Computed values

r2SCAN run on orthorhombic RuYSi [Pnma] finished: mean Y Bader volume = 14.7 Å^3, mean Ru Bader volume = 21.6 Å^3, mean Si Bader volume = 17.3 Å^3
r²SCAN+U run on triclinic Mn2Fe3SnP6O24 [P1] finished: calculated VBM–CBM gap = 0.00 eV
r2SCAN run on Ra2InNbO6 [Fm-3m] finished: shortest Nb–O distance = 2.00 angstrom, shortest In–O distance = 2.19 angstrom, shortest Ra–O distance = 2.97 angstrom
r²SCAN+rVV10 run on monoclinic WNbTe4 [Cm] (remark: metallic, and in good metals electrons carry most of the heat) finished: bulk/shear modulus ratio = 1.97, compressional wave velocity = 3.09 km/s, transverse wave speed cT = 1.70 km/s, average speed of sound = 1.90 km/s, characteristic Debye temperature Θ = 190 K, κ_min = 0.41 W/m·K
r2SCAN run on SrPd(SO4)2 [R-3] finished: palladium 4d occupation number per atom = 8.4, centre of gravity of the occupied Pd 4d states with respect to the top of the valence band = -1.80 eV, sulfur 3p occupation number per atom = 1.2, centre of gravity of the occupied S 3p states with respect to the top of the valence band = -6.98 eV, oxygen 2p occupation number per atom = 4.9, centre of gravity of the occupied O 2p states with respect to the top of the valence band = -3.77 eV
r²SCAN+rVV10 run on trigonal IrLa2 [P-3m1] finished: lightness (L*) = 69, redness (a*) = 11, b* = 7, colour coordinate C* (CIELAB) = 14
r²SCAN+rVV10 run on orthorhombic C10H8CdCl2N2 [Pban] finished: calculated direct band gap deformation potential ∂Eg,dir/∂ln V = 1.36 eV, incompressibility K = 20.3 GPa
r2SCAN run on monoclinic RhNb2Te4 [C2/m] finished: DOS at EF = 0.45 per eV per atom
r2SCAN run on hexagonal AlPtPd [P6_3/mmc] finished: Bader partial charge averaged over Pd sites = -1.08 e, Bader partial charge averaged over Pt sites = -0.94 e, Bader partial charge averaged over Al sites = 2.02 e
r2SCAN run on orthorhombic Au2CuTi [Pmmn] finished: interband part of Im ε(ω) at a photon energy of 3 eV = 19, interband part of Im ε(ω) at a photon energy of 5 eV = 7.3
r2SCAN run on orthorhombic PdNiMo [Imm2] finished: plasma energy = 5.35 eV, Fermi-surface rms average of vF = 4.71 ×10⁵ m/s, figure of merit ρ0λ = 8.89 ×10⁻¹⁶ Ω m², lowest plasma frequency ωp = 4.30 eV, ωp,max = 6.74 eV, ρλ product along the best axis = 6.04 ×10⁻¹⁶ Ω m²
HSE06 run on tetragonal Au5Sb [P4/mmm] finished: calculated band gap with SOC = 0.00 eV